DFT results

According to DFT (LDA), a (111) SrO/BaO superlattice in the rock-salt structure (alternating 2 and 1 cation layers, zero-stress cell, space group P-3m1, pseudocubic axes a ≤ b ≤ c, single domain, 0 K, constant strain) (remark: not checked against measurements) has a mean static permittivity of 28.0, a static permittivity normal to the layers of 26.4, a static permittivity along a of 28.0, a static permittivity along b of 28.0 and a static permittivity along c of 28.0.